{"compound": "intermetallic CaYPt4Sn2(11-20) surface", "space_group": "P-6m2", "system": "11.3 Å thin film", "method": "rev-vdW-DF2", "vacuum work function [eV]": 4.12}
{"compound": "intermetallic WPtNi(1 1 0) surface", "space_group": "I4mm", "system": "3.8 Å thin film", "method": "DFT (PBEsol)", "vacuum work function [eV]": 4.90}